ordered W0.75Mo0.25O3 [I4mm, #107], under biaxial strain of -2% in the (110) plane
functional: PET-MAD-S 1.6 (machine-learned potential)
volume: 14 Å³/atom